Compound	Case	Theory	Remark	¹⁷O C_Q [MHz]
amorphous InGaZnO4	O atom (bonded to 1 In and 2 Ga at 1.81 to 2.07 Å), defect-free, quenched sample 6	HSE06 on r2SCAN geometries	such values missed their lab check; a learned potential made the glass	5.72